Ti2TaSi6 [C222]; HSE03; calculated band gap 0.00 eV
antifluorite Mg2C, (111) slab, 12.5 Å film; GW (G₀W₀@r2SCAN); calculated band gap 1.66 eV
BaPb2Zr3O9 [C2]; r2SCANh; calculated band gap 4.79 eV
In2AlPSb2 [I-4m2]; vdW-DF3-opt2 (remark: doubtful: the gap is so narrow that the bands may be crossed or inverted); calculated band gap 0.11 eV
ZrP2O7 [Pnnm]; DFT (PBEsol); calculated band gap 4.30 eV
Sr2Cu2HfSe5 [C2/m]; r2SCAN+SOC; calculated band gap 0.24 eV
ordered ZrIrSi0.5Ge0.5 [Pmn21]; HSE06 hybrid DFT; calculated band gap 0.00 eV
RbK2SnSb3 [Cm]; TASK; calculated band gap 0.37 eV